Calculated properties

formula	space group	case	method	remark	result
gaseous IrH(CO)3	-	name: tricarbonylhydridoiridium	binary-encounter-Bethe (BEB) theory on Hartree-Fock orbitals with an ωB97M-V threshold	not checked against measurements; Hartree-Fock's electronic state may differ from DFT's	total electron-impact ionization cross section at 70 eV 13.4 Å²; total electron-impact ionization cross section at 100 eV 13.6 Å²; total electron-impact ionization cross section at 200 eV 11.4 Å²; total electron-impact ionization cross section at 500 eV 7.06 Å²; total electron-impact ionization cross section at 1000 eV 4.38 Å²
NiAl	Pm-3m	Mg migration by the vacancy mechanism, on Ni's site, paired with a vacancy of Ni, rich limits set by the pure elements or spontaneous vacancies, ignoring other compounds	RPBE on r²SCAN geometries	the same calculation in r2SCAN missed its lab check; an upper bound; diffusion in real samples may be far faster	activation energy of diffusion with equilibrium vacancies (Ni-rich) 3.40 eV; activation energy of diffusion with equilibrium vacancies (Al-rich) 2.36 eV
gaseous MnCl	-	name: manganese monochloride	B2GP-PLYP-D3(BJ)//ωB97X-D3(BJ)	not checked against measurements	vertical ionization energy 7.96 eV; adiabatic ionization energy 7.85 eV; vertical electron affinity 1.27 eV; adiabatic electron affinity 1.36 eV; anion vertical detachment energy 1.44 eV
zincblende Al0.75Sc0.25N with 50% Ga cation substitution	-	cell and ions relaxed to zero stress, single Ga24Sc12Al12N48 SQS cell	PBEsol	-	lattice constant a 4.555 Å
rutile TiO2/ZrO2 (101) superlattice	-	2 cation layers alternating with 1, no applied stress, P21/c space group	HSE06 on r²SCAN+rVV10 geometries	not checked against measurements; the rutile cell can't hold a distortion that may lower it	calculated band gap 3.78 eV
Zr5Sn3S	P63/mcm, hexagonal	cell and coordinates from the r²SCAN meta-GGA	r²SCAN with spin–orbit coupling + Boltzmann transport with a constant mean free path	the same calculation in r2SCAN missed its lab check; a component's sign depends on the scattering that is assumed; so anisotropic that a polycrystal's value can lie far from the mean	ordinary weak-field Hall coefficient at 295 K (negative if electron-like) (field along a) 0.562 ×10⁻¹⁰ m³/C; ordinary weak-field Hall coefficient at 295 K (negative if electron-like) (field along c) 4.00 ×10⁻¹⁰ m³/C; ordinary weak-field Hall coefficient at 295 K (negative if electron-like) (averaged over directions) 1.71 ×10⁻¹⁰ m³/C
SrTiO3 (perovskite, 8 f.u. cell, 4 Ba in place of Sr)	-	one quasi-random cell, (001) film at +3% biaxial strain, space group Ama2, pseudocubic axes a ≤ b	PBEsol	the same calculation in PBEsol on the r2SCAN+rVV10 structure missed its lab check; for one orientation of the dopants	optical permittivity along a 5.41; optical permittivity along b 5.41; optical permittivity along c 6.00
amorphous InGaZnO4 of low density (4.75 g/cm³)	-	Zn atom (bonded to 4 O; 3.69 Å from the defect) at an O vacancy holding two H (charge +2; as one H on metal and a hydroxyl; the missing O was bonded to 1 In and 3 Zn; nearest metals Zn at 1.9 Å, In at 1.9 Å, Zn at 2.0 Å, Zn at 3.1 Å and Zn at 3.2 Å)	r²SCAN	such values missed their lab check; a learned potential made the glass	quadrupole coupling C_Q of ⁶⁷Zn 38.4 MHz; field-gradient asymmetry η 0.41
hydroxylated α-cristobalite SiO2(101) with 4.9 single silanols per nm²	-	reaction O-SiHCl2* + H2O + H2O → O-SiHCl(OH)* + HCl + H2O (co-reactant's ligand exchange; following O-H* + SiHCl3 → O-SiHCl2* + HCl; the grafted Si is bonded to one O of the surface), surface cell area 1.63 nm²	transition-state theory on HSE06-D3(BJ)//r²SCAN+rVV10	r2SCAN+rVV10 missed its lab check on barriers; a higher saddle may lie on the way; the products lie above the transition state	log10 of the rate constant of crossing the barrier in s⁻¹ (from the adsorbed state, 100 °C) 4.2; log10 of the rate constant of crossing the barrier in s⁻¹ (from the adsorbed state, 200 °C) 5.8; log10 of the rate constant of crossing the barrier in s⁻¹ (from the adsorbed state, 300 °C) 6.8; log10 of the rate constant of crossing the barrier in s⁻¹ (from the adsorbed state, 400 °C) 7.6
TlCu4S3	P4/mmm	r2SCAN structure	r²SCAN with spin–orbit coupling + Boltzmann transport with a constant mean free path	not checked against measurements	transverse orbital magnetoresistance Δρ/ρ (averaged over three axes, with field times mean free path at 100 T nm) 1.3 %; transverse orbital magnetoresistance Δρ/ρ (averaged over three axes, with field times mean free path at 1000 T nm) 51 %; longitudinal orbital magnetoresistance Δρ/ρ (averaged over three axes, with field times mean free path at 100 T nm) 0.54 %; longitudinal orbital magnetoresistance Δρ/ρ (averaged over three axes, with field times mean free path at 1000 T nm) 14 %
gaseous Fe(PF3)⁻	-	quartet, anion of: (trifluorophosphine)iron	r²SCAN-D4//ωB97X-D3(BJ)	the doublet is spin-contaminated, so the true gap may differ much	electronic energy of the doublet relative to the quartet 0.34 eV
aqueous reaction in which H2O2 combined with HF oxidizes the silicon–silicon bond of SiH2(SiH3)-SiH3 (a molecular model of silicon)	-	1 mol dm⁻³ preassociated etchant, 3 further water molecules treated explicitly, oxidation in one elementary step	PBE0-D3(BJ)/SMD//B3LYP-D4	this method missed its lab check	Gibbs energy of the reactant complex relative to the separated reactants (25 °C) 26.5 kJ/mol; Gibbs energy of the transition state relative to the separated reactants (2 Si-O bonds form, Si-Si breaks, O-O breaks and 2 H transfers, 25 °C) 114.5 kJ/mol; Gibbs energy of the product complex relative to the separated reactants (25 °C) -446.1 kJ/mol